First-principles data

| Formula | Space group | Functional | Volume per atom [Å³ per atom] |
|---|---|---|---|
| rhombohedral AgCo3Ir | R3m, rhombohedral | MACE-MPA-0 (machine-learned potential) | 13.3 |